SiO₂(101) (α-cristobalite, 4.9 single silanols/nm²), band of the Hf-O stretch of OH bonded to Hf (mixed with the bend of OH bonded to Hf; the 3rd highest in wavenumber of 3 such; 2 modes per cell) at the reacting site before the step Hf-O-H* + ZnEt2 → Hf-O-ZnEt* + C2H6 (earlier: HfCl4 binds at O-H and loses Cl as HCl, then H2O replaces the grafted group's Cl with OH, releasing HCl (three times)), cell area 1.6 nm² / r2SCAN+rVV10 / average bond length for the stretching mode 2.016 angstrom / bond-parallel Cartesian force constant k∥ between the two bonded atoms 15.1 eV/Å² / participation of the named motion in the band 61 %